Simulation summary

According to MACE-MPA-0 (machine-learned potential), HfTaAg (No. 129) has a single-crystal elastic constant C44 of 64.55 GPa, a Poisson's ratio (Hill) of 0.345, a polycrystalline longitudinal elastic wave velocity vl of 3.651 km s⁻¹, a polycrystalline shear wave velocity of 1.775 km s⁻¹ and a Debye characteristic temperature from elastic data of 222.2 K.
At the MACE-MPA-0 (machine-learned potential) level, YZr2Ni (No. 99) shows a single-crystal elastic constant C44 of 31.01 GPa, a Poisson's ratio (Hill) of 0.310, a polycrystalline longitudinal elastic wave velocity vl of 4.459 km s⁻¹, a polycrystalline shear wave velocity of 2.341 km s⁻¹ and a Debye characteristic temperature from elastic data of 279.7 K.
At the PET-OMat-S+D3(BJ) (machine-learned potential) level, TiSeHI (No. 160) shows a single-crystal elastic constant C44 of 15.76 GPa and a Poisson's ratio (Hill) of 0.254.
According to MACE-MPA-0 (machine-learned potential), AuInS2 (No. 166) has a single-crystal elastic constant C44 of 10.22 GPa, a Poisson's ratio (Hill) of 0.378, a polycrystalline longitudinal elastic wave velocity vl of 3.682 km s⁻¹, a polycrystalline shear wave velocity of 1.631 km s⁻¹ and a Debye characteristic temperature from elastic data of 188.0 K.
At the PET-MAD-S 1.6 (machine-learned potential) level, ScGeS (No. 129) shows a single-crystal elastic constant C44 of 50.22 GPa, a Poisson's ratio (Hill) of 0.241, a polycrystalline longitudinal elastic wave velocity vl of 6.282 km s⁻¹, a polycrystalline shear wave velocity of 3.671 km s⁻¹ and a Debye characteristic temperature from elastic data of 462.6 K.
According to PET-OMat-S (machine-learned potential), SrMgZn2Si2 (No. 164) has a single-crystal elastic constant C44 of 18.30 GPa, a Poisson's ratio (Hill) of 0.299, a polycrystalline longitudinal elastic wave velocity vl of 4.554 km s⁻¹, a polycrystalline shear wave velocity of 2.439 km s⁻¹ and a Debye characteristic temperature from elastic data of 296.9 K.
At the PET-OMAD-S (machine-learned potential) level, MgHfZn4 (No. 191) shows a single-crystal elastic constant C44 of 27.09 GPa, a Poisson's ratio (Hill) of 0.251, a polycrystalline longitudinal elastic wave velocity vl of 4.146 km s⁻¹, a polycrystalline shear wave velocity of 2.391 km s⁻¹ and a Debye characteristic temperature from elastic data of 311.8 K.
According to MACE-MPA-0 (machine-learned potential), CaZrO3 (R-3) has a single-crystal elastic constant C44 of 46.09 GPa, a Poisson's ratio (Hill) of 0.306, a polycrystalline longitudinal elastic wave velocity vl of 6.620 km s⁻¹, a polycrystalline shear wave velocity of 3.500 km s⁻¹ and a Debye characteristic temperature from elastic data of 480.9 K.